{"compound": "SnRhAuSe3", "space_group": "Cmcm, No. 63", "method": "r2SCAN meta-GGA", "imaginary part of the interband dielectric function at 0.5 eV": 20, "imaginary part of the interband dielectric function at 0.75 eV": 22, "imaginary part of the interband dielectric function at 1 eV": 16, "imaginary part of the interband dielectric function at 1.25 eV": 16, "imaginary part of the interband dielectric function at 1.5 eV": 17, "imaginary part of the interband dielectric function at 2 eV": 17}
{"compound": "Cr4VHf", "space_group": "F-43m, No. 216", "method": "r2SCAN meta-GGA", "imaginary part of the interband dielectric function at 3 eV": 25, "imaginary part of the interband dielectric function at 5 eV": 7.7}
{"compound": "RhGe", "space_group": "P2_1/c, No. 14", "method": "r2SCAN meta-GGA", "imaginary part of the interband dielectric function at 0.5 eV": 16, "imaginary part of the interband dielectric function at 0.75 eV": 40, "imaginary part of the interband dielectric function at 1 eV": 34, "imaginary part of the interband dielectric function at 1.25 eV": 33, "imaginary part of the interband dielectric function at 1.5 eV": 26, "imaginary part of the interband dielectric function at 2 eV": 21}
{"compound": "Ta8Rh", "space_group": "I4/mmm", "method": "r2SCAN meta-GGA", "imaginary part of the interband dielectric function at 0.5 eV": 136, "imaginary part of the interband dielectric function at 0.75 eV": 54, "imaginary part of the interband dielectric function at 1 eV": 41, "imaginary part of the interband dielectric function at 1.25 eV": 39, "imaginary part of the interband dielectric function at 1.5 eV": 32, "imaginary part of the interband dielectric function at 2 eV": 22}
{"compound": "NiErBC", "space_group": "P4/nmm, No. 129", "method": "r2SCAN meta-GGA", "imaginary part of the interband dielectric function at 3 eV": 10, "imaginary part of the interband dielectric function at 5 eV": 4.9}
{"compound": "Ga6MgLa2", "space_group": "P-3m1, No. 164", "method": "r2SCAN meta-GGA", "imaginary part of the interband dielectric function at 3 eV": 18, "imaginary part of the interband dielectric function at 5 eV": 6.4}
{"compound": "AlGa2ZnAs4", "space_group": "I-42m, No. 121", "method": "r2SCAN meta-GGA", "imaginary part of the interband dielectric function at 0.5 eV": 4.4, "imaginary part of the interband dielectric function at 0.75 eV": 8.1, "imaginary part of the interband dielectric function at 1 eV": 8.2, "imaginary part of the interband dielectric function at 1.25 eV": 4.3, "imaginary part of the interband dielectric function at 1.5 eV": 2.4, "imaginary part of the interband dielectric function at 2 eV": 0.97}
{"compound": "SnHfS2", "space_group": "R-3m, No. 166", "method": "r2SCAN meta-GGA", "imaginary part of the interband dielectric function at 0.5 eV": 14, "imaginary part of the interband dielectric function at 0.75 eV": 17, "imaginary part of the interband dielectric function at 1 eV": 9.9, "imaginary part of the interband dielectric function at 1.25 eV": 9.2, "imaginary part of the interband dielectric function at 1.5 eV": 9.5, "imaginary part of the interband dielectric function at 2 eV": 6.5}
{"compound": "AlGaLa", "space_group": "Pnma, No. 62", "method": "r2SCAN meta-GGA", "imaginary part of the interband dielectric function at 0.5 eV": 59, "imaginary part of the interband dielectric function at 0.75 eV": 45, "imaginary part of the interband dielectric function at 1 eV": 32, "imaginary part of the interband dielectric function at 1.25 eV": 31, "imaginary part of the interband dielectric function at 1.5 eV": 31, "imaginary part of the interband dielectric function at 2 eV": 22}
{"compound": "Ga16Co3Sc4", "space_group": "P4/mmm, No. 123", "method": "r2SCAN meta-GGA", "imaginary part of the interband dielectric function at 0.5 eV": 32, "imaginary part of the interband dielectric function at 0.75 eV": 36, "imaginary part of the interband dielectric function at 1 eV": 44, "imaginary part of the interband dielectric function at 1.25 eV": 36, "imaginary part of the interband dielectric function at 1.5 eV": 36, "imaginary part of the interband dielectric function at 2 eV": 29}
{"compound": "Ga5Rh3La2", "space_group": "Ibam, No. 72", "method": "r2SCAN meta-GGA", "imaginary part of the interband dielectric function at 3 eV": 13, "imaginary part of the interband dielectric function at 5 eV": 8.8}
{"compound": "NiMg14Y", "space_group": "Amm2, No. 38", "method": "r2SCAN meta-GGA", "imaginary part of the interband dielectric function at 3 eV": 5.2, "imaginary part of the interband dielectric function at 5 eV": 1.4}
{"compound": "V2NbB4", "space_group": "Immm, No. 71", "method": "r2SCAN meta-GGA", "imaginary part of the interband dielectric function at 0.5 eV": 52, "imaginary part of the interband dielectric function at 0.75 eV": 45, "imaginary part of the interband dielectric function at 1 eV": 34, "imaginary part of the interband dielectric function at 1.25 eV": 31, "imaginary part of the interband dielectric function at 1.5 eV": 26, "imaginary part of the interband dielectric function at 2 eV": 20}
{"compound": "Ti2MnB2", "space_group": "P4/mbm", "method": "r2SCAN meta-GGA", "imaginary part of the interband dielectric function at 0.5 eV": 45, "imaginary part of the interband dielectric function at 0.75 eV": 34, "imaginary part of the interband dielectric function at 1 eV": 28, "imaginary part of the interband dielectric function at 1.25 eV": 22, "imaginary part of the interband dielectric function at 1.5 eV": 24, "imaginary part of the interband dielectric function at 2 eV": 26}
{"compound": "HfP2", "space_group": "I4/mcm", "method": "r2SCAN meta-GGA", "imaginary part of the interband dielectric function at 3 eV": 16, "imaginary part of the interband dielectric function at 5 eV": 15}
{"compound": "Ca2Sc2Si2O", "space_group": "I4/mmm", "method": "r2SCAN meta-GGA", "imaginary part of the interband dielectric function at 0.5 eV": 11, "imaginary part of the interband dielectric function at 0.75 eV": 14, "imaginary part of the interband dielectric function at 1 eV": 12, "imaginary part of the interband dielectric function at 1.25 eV": 12, "imaginary part of the interband dielectric function at 1.5 eV": 13, "imaginary part of the interband dielectric function at 2 eV": 11}